Cd2ZnS2Te (P3m1), uniaxial [1-100] strain of +0.75% by GGA-PBEsol → atomic volume 25.8 Å³ per atom
Pd3Au2Ga2 (C2/m), -2% uniaxial strain along [001] by HSE (remark: doubtful: the cells may differ in a second way, such as a distortion that only some of them made, so their differences needn't come from the stated change) → N(E) within ~0.2 eV of EF 0.271 states/eV per atom, energy difference ΔE with respect to the unstrained lattice -2.229 meV/atom, tension-positive uniaxial stress -0.607 GPa
CuF2 (P42/mnm) by r²SCAN (remark: not the ground state; doubtful) → computed smallest direct gap 0.575 eV
MnCd2 (P4/mmm) by PET-OMat-S (machine-learned potential) (remark: not the ground state) → stiffness matrix element C44 29.33 GPa, ν_VRH 0.283, polycrystalline longitudinal elastic wave velocity vl 3.318 km/s, polycrystalline transverse sound velocity 1.825 km/s, Debye temperature from elastic constants 214.9 K
ZrTiSnS6 (R-3), R-3 ordered phase, 0% dissimilar pairs by LDA (remark: doubtful: it includes the strain energy of another functional's geometry) → energy relative to the ordered R3 structure -5.154 meV/atom
Nb4ZrC3 (P63/mmc) by MACE-MPA-0 (machine-learned potential) → GH 62.76 GPa, Young's modulus (Voigt–Reuss–Hill average) 172.1 GPa, stiffness matrix element C11 373.4 GPa, stiffness matrix element C12 188.1 GPa, stiffness matrix element C13 138.0 GPa, stiffness matrix element C33 336.6 GPa
Ti4NbCo5 (P4/mmm), at 8 GPa by r²SCAN (remark: doubtful) → magnetic moment 0.44 μB per atom
LaCoAl6 (P4/mmm), in the LaCoGa6 lattice by vdW-DF-cx → computed band gap 0.00 eV
PdPt2NiGe2 (P3m1), at 1.5 gigapascals by r²SCAN → atomic volume 14.9 Å³ per atom
PbSeS (P2/m) by r²SCAN → ΔEf -0.36 eV/atom
C14H10Cl4FeO2S7 (P-1), at 4 GPa by rVV10 (remark: doubtful: the cell isn't fully relaxed) → magnetic moment 0.13 μB per atom
Ba3FeSb2O6 (P-3m1) by CHGNet 0.3.0 (machine-learned potential) → GH 13.79 GPa, Young's modulus (Voigt–Reuss–Hill average) 37.64 GPa, stiffness matrix element C11 73.08 GPa, stiffness matrix element C12 42.86 GPa, stiffness matrix element C13 29.18 GPa, stiffness matrix element C33 71.78 GPa
Ti2SnSe6 (P-31m), at 1 GPa by TPSS → computed band gap 0.00 eV
BaHfAs2O8 (P-3m1) by GGA-PBEsol → imaginary refractive index (193 nm) 0.984
ordered Sn0.5Ge3.5C (I-4m2) by r²SCAN → lattice parameter a 3.727 Å, unit-cell parameter c 27.58 Å, mass per unit volume 5.645 g cm⁻³, ⟨dNN⟩ 2.256 Å, shortest Ge–neighbor distance in the first coordination shell 2.126 Å, largest Ge–ligand distance in the first coordination shell 2.391 Å
AuAg2Bi4 (C2/m) by WC → N(E) within ~0.2 eV of EF 0.397 states/eV per atom